Simulation summary

Q: What does r2SCAN+rVV10 give for an O vacancy with 2 La in place of 2 Hf beside it near the interface of amorphous HfO2 on monolayer WS2 (1.1 Å into the amorphous HfO2 from interface 1) (remark: one site in one model; shallow levels aren't counted; a nearby site is lower; a lower state of another sort isn't counted)?
A: The most stable charge state from VBM to CBM of ML WS$_{2}$ is 0.00 e.